Calculated properties

formula & system & method & remark & ¹⁷O C_Q [MHz] \\
\hline
amorphous gallium-zinc oxide (1:2 Ga:Zn) & O atom (bonded to 1 Ga and 3 Zn at 1.92 to 2.07 Å), defect-free, melt-quenched sample 6 & HSE06 on r2SCAN geometries & such values missed their lab check; a learned potential made the glass & -2.23 \\